Simulation summary

Crystal, Symmetry, System, Theory, Remark, Result
non-crystalline SiCN hydrogenated to 39 at.% H (cell formula Si₃₆N₂₂C₂₈H₅₄), -, one CH4 molecule, r2SCAN+rVV10, not checked against measurements; the glass is a bond-switching model, "binding energy at the deepest site in the host (free gas as zero, negative if bound, median across 5 cells) -0.29 eV; ΔE_sol with ZPE (most stable site, relative to the free gas, < 0 if bound, median of 5 cells) -0.25 eV"
"TiN(111), with a full layer of O in the places of the next N, after adsorbing 19.4 Cl per nm²", -, 0.93 nm² cell, r2SCAN+rVV10, "a rebuilt layer, which a real surface needn't reach", "mean Bader charge of added Cl bonded to 1 Ti -0.50 e; d_Cl-Ti (avg.), added Cl bound to 1 Ti 2.171 Å"
"GB diffusion of O in fcc Rh, Σ9 (114)[1-10] symmetric tilt boundary", -, -, RPBE, the same calculation in r2SCAN missed its lab check, "relative energy of substitutional O, referenced to the most stable O state there 0.69 eV; energy difference between interstitial O and the most stable state of O there 0.00 eV"
SiO₂ on the (001) surface of Si₀.₇₅Ge₀.₂₅ constrained in plane to the silicon lattice, -, Ge atom (bonded to 3 Si at 2.43 to 2.65 Å and 1 Ge at 2.46 Å; 2.0 Å from the defect's centre; 5.8 Å into the Si0.75Ge0.25 from the interface) at a Si vacancy (charge -1; spin moment 1 μB; 4.8 Å into the Si0.75Ge0.25 from the interface) in a stack, HSE06 ΔSCF, atoms' shifts narrowly missed their lab check; one small model of the interface; the alloy is an ordered stand-in; the mean of any spin-split line; not converged with the cell's size, Ge 2p binding energy minus its average over interior sites of the Si₀.₇₅Ge₀.₂₅ without the defect -0.32 eV
cubic NiAl intermetallic, #221, "Brᵢ, most stable site, Br next to 4 Ni and 4 Al, Br taken from Br2 gas", r²SCAN, "not checked against measurements; the small cell strains the interstitial, raising its energy", solution energy without ZPE correction 7.83 eV; heat of solution with zero-point correction 7.86 eV
H-Si(110) surface with each top Si atom singly terminated, -, "etch step (*Si)SiF3 + HF(g) + NH3(g) → *SiH + NH3(g) + SiF4(g) (HF breaking the last Si-Si back bond, with NH3 as the proton's relay; once the site has reacted with 2 HF), 1.25 nm² cell", HSE06-D3(BJ)//r2SCAN+rVV10 with a CCSD(T) cluster correction, not checked against measurements, co-adsorption energy of the two reactant molecules (negative if bound) -0.78 eV
Ga₂O₃ in the amorphous state, -, "O atom (bonded to 3 Ga; 1.67 Å from the defect) at an O vacancy (charge +2; the missing O was bonded to 3 Ga; nearest metals Ga at 1.7 Å, Ga at 2.0 Å, Ga at 2.0 Å, Ga at 3.0 Å and Ga at 3.5 Å)", LAK on r2SCAN geometries, such values missed their lab check; a learned potential made the glass; includes a lasting rearrangement of the glass, C_Q(¹⁷O) 5.17 MHz
polar orthorhombic (Pca21) ZrO2 with Ti on 25% of the cation sites, -, "stress-free, one quasi-random Zr24Ti8O64 cell", r2SCAN+rVV10, -, density 5.607 g/cm3; effective polar phonon wavenumber 262 cm-1
gas-phase dissociation AlMe(AsH3) → Al(AsH3) + CH3, -, -, PBE0-D3(BJ)//ωB97X-D3(BJ), not checked against measurements, bond dissociation energy D_0 2.74 eV
amorphous SiO₂ film surface with an areal OH density of 4.1/nm², -, "reaction O-[C5H13O2Si]* + MoOCl4 → O-MoOCl3* + [C5H13O2Si]Cl at a full inhibitor layer of trimethoxy(propyl)silane (bound by Si(nPr)(OMe)3 + H* → SiC5H13O2* + CH4O; 2.8 per nm²), 1.45 nm² cell", HSE06-D3(BJ)//r2SCAN+rVV10, not checked against measurements; one patch of a glass that a learned potential made; the slab has a lower form, "apparent activation energy relative to the separated reactants 1.47 eV; E_a from the adsorbed state 2.09 eV; reaction energy to the adsorbed products, relative to the separated reactants 0.03 eV; overall reaction energy, separated reactants to separated products 0.72 eV"
amorphous In-Ga-Zn oxide (In:Ga:Zn = 5:1:3), -, "Ga atom (with a share of the trapped electrons; neighbours O at 1.87, 1.87 and 1.98 Å; nearest metal In at 2.71 Å; 2.09 Å from the defect) at an O vacancy holding one H (charge -1; as H on metal; the missing O was bonded to 1 Ga and 2 Zn; nearest metals Zn at 2.0 Å, Zn at 2.0 Å, Ga at 2.1 Å, In at 2.6 Å and Ga at 3.3 Å)", r2SCAN ΔSCF, "not checked against measurements; a learned potential made the glass; metals trap two of the electrons, and in HSE06 such forms are almost never as stable as charge +1; without the cell's charged background, about 0.2 eV higher per unit of positive charge", Ga 2p XPS binding energy shift vs. the mean over Ga atoms in the defect-free film -0.16 eV
PdSi, Pnma, Pd vacancy, r2SCAN + dilute-defect thermodynamics, not checked against measurements, effective defect formation energy in the stoichiometric compound at low temperature 0.82 eV